H_i in a-In-Ga-Zn-O (In:Ga:Zn = 4:1:1), EF at the CBM, referenced to ½H2 by DD-PBE0 (remark: a learned potential made the glass; not checked against measurements; some of its traps are shallow in r2SCAN, and may ionise in a larger cell) → standard deviation of the site-dependent formation energy for the charge state q = -1 0.40 eV
a-Al2O3 slab with 7.2 surface OH per nm², inhibitor layer of isopropanol (bound by iPrOH + OH* → C3H7O* + H2O), simulation cell cross-section 1.11 nm² by rev-vdW-DF2//r2SCAN+rVV10 (remark: r2SCAN+rVV10 missed its lab check on layers' densities and losses; one patch of a glass that a learned potential made; the slab has a lower form) → reaction energy per added molecule from 0 to 0.9 per nm² -0.28 eV, reaction energy per added molecule from 0.9 to 1.8 per nm² -0.18 eV, reaction energy per added molecule from 1.8 to 2.7 per nm² -0.24 eV, reaction energy per added molecule from 2.7 to 3.6 per nm² -0.13 eV, reaction energy per added molecule from 3.6 to 4.5 per nm² 0.54 eV